Calculated properties

compound, space group, functional, direct-transition absorption onset at α = 1 × 10⁴ cm⁻¹ [eV], calculated absorption threshold measured from the band-gap energy [eV], direct-transition absorption onset at α = 10 × 10⁴ cm⁻¹ [eV], direct optical absorption coefficient α at λ = 589 nm [per μm], ideal solar cell efficiency for a 0.5 μm thick absorber with direct absorption only [%]
Zn3CoAl8O16, No. 115, r2SCAN+U shifted to the HSE06 gap, 5.27, 0.23, 6.26, 0.00, 0.0
C4H6ClLiO6, No. 2, r2SCAN+rVV10 shifted to the HSE06 gap, 7.15, 0.07, 7.63, 0.00, 0.0
LiTlZnBr4, No. 11, r2SCAN+rVV10 shifted to the HSE06 gap, 4.87, 0.20, 5.23, 0.00, 0.0
BaCuCrF7, No. 9, r2SCAN+U shifted to the HSE06 gap, 4.33, 0.02, 5.89, 0.00, 0.0